Computed values

* LiGdPtGe2 in I-4m2: GGA-PBEsol lowest optical phonon frequency at Γ (imaginary shown as negative) 83.93 cm⁻¹
* Sc2Rh3Ge in R-3m: GGA-PBEsol resistivity ρ at 300 K 41.0 μΩ-cm
* LiAg2La3O6 in C2/m: r2SCAN+D4 effective mass of electrons 0.88 mₑ
* Al2BP2As in I-4m2, -2.4% biaxial strain in the (001) plane: r²SCAN computed Eg 1.00 eV
* TaRh2Al in I4/mmm: GGA-PBEsol ΔHf -0.76 eV atom⁻¹
* LaGdCo6B4 in P6/mmm: r²SCAN computed Eg 0.00 eV
* Zr3PdPt2Zn3In3 in Imm2, at 20 GPa: vdW-DF2 density of states N(E) averaged over approximately EF ± 0.4 eV 0.374 states/eV per atom
* In3Ga2P2As3 in R3m: r²SCAN average volume per atom 25.1 Å³/atom
* NbMoVCrC2 in P4mm: HSE density of states N(E) averaged over approximately EF ± 0.4 eV 0.433 states/eV per atom, energy relative to the composition-weighted average of NbMoCr2C2 and NbMoV2C2 in their P4mm forms -38.16 meV atom⁻¹
* Au2AgIn in C2/m: r2SCAN+rVV10 (remark: doubtful: it includes the strain energy of another functional's geometry) ΔHf -0.15 eV atom⁻¹
* Mg4SSe2Te in Pmm2: MS0 effective mass of electrons 0.27 mₑ
* YNiHgSi2 in I-4m2: r²SCAN ΔHf -0.41 eV atom⁻¹
* CsCuC2 in P42/mmc, +1.5% uniaxial strain along [110], other dimensions held: PBEsol+D3 computed smallest valence-to-conduction band gap at the same k-point 1.672 eV
* BAl2N3 in Imm2: DFT-LDA computed Eg 2.95 eV
* Hf2ZrCN2 in P3m1, +3% uniaxial strain along [11-20]: rev-vdW-DF2 density of states N(E) averaged over approximately EF ± 0.2 eV 0.258 states/eV per atom, elastic strain energy 13.29 meV atom⁻¹, uniaxial stress σ (positive in tension) 11.64 GPa
* HgSnGaF6 in P3: rVV10 lowest optical phonon frequency at Γ (imaginary shown as negative) 61.96 cm⁻¹
* Ba2PdCuP2 in P-6m2: PET-OMat-S (machine-learned potential) (remark: without LO-TO splitting) top zone-centre optical mode 262 cm⁻¹
* ZnCN2 in R-3m: r²SCAN cell parameter a 3.238 Å, lattice constant c 14.00 Å, ρ 4.131 g/cc, mean distance to the closest neighbouring atom 1.462 Å, mean Zn–neighbor distance (6 nearest neighbors) 2.173 Å
* LiCdInSe3 in Cm, -1.2% biaxial strain in the (001) plane: GGA-PBEsol computed Eg 1.05 eV
* HfZr2Se3Te3 in P31m: HSE06+D3(BJ) (remark: doubtful) computed Eg 0.21 eV
* LiCdSeI in R3m: GGA-PBEsol effective mass of electrons 0.14 mₑ
* RbInO2 in R-3m: PBEsol+D3 lowest optical phonon frequency at Γ (imaginary shown as negative) 81.72 cm⁻¹
* CaAl2Bi2 in R-3m: GGA-PBEsol average volume per atom 29.9 Å³/atom
* Cd3Se2Te in C222: r²SCAN (remark: without LO-TO splitting) top zone-centre optical mode 180 cm⁻¹